Calculated properties

According to DD-PBE0 on r2SCAN+rVV10 geometries, TiO2 (rutile phase, 8-f.u. supercell, 1 Ti replaced with Sn) (coherently strained (001) film, biaxial ε_∥ = 0%, C2/m symmetry) (remark: not checked against measurements) has a theoretical band gap of 3.21 eV. According to PBEsol on HSE06 geometries, a gallium–arsenic divacancy (VGa–VAs) in GaAs (charge +1, spin 1/2, about Cs symmetry, nucleus: As with 3 Ga at 2.45 Å, with the most spin) (remark: sensitive to the k-mesh) has a Voronoi spin population of the atom of 0.297 electrons. At the rev-vdW-DF2 level, the CH3CH/Mo(110) adsorption system shows a sum of net atomic Bader charges over the adsorbate of -0.76 e, a change in work function due to adsorption of one adsorbate per 1.12 nm² of -0.40 eV and a harmonic ν_max of the adsorbate of 3001 1/cm. At the harmonic transition-state theory on optB88-vdW//rev-vdW-DF2 level, Al(N(CH3)2)* → Al* + N(CH3)2* on Al/Sc-terminated Al3Sc(111) (remark: the same calculation in rev-vdW-DF2 missed its lab check on barriers) shows a log10 of the rate constant of the forward reaction in s⁻¹ at 200 °C of 7.7, a log10 of the rate constant of the forward reaction in s⁻¹ at 300 °C of 8.5, a log10 of the rate constant of the forward reaction in s⁻¹ at 400 °C of 9.1 and a log10 of the site-normalized backward rate constant in s⁻¹ at unit coverages, 300 °C of 9.5.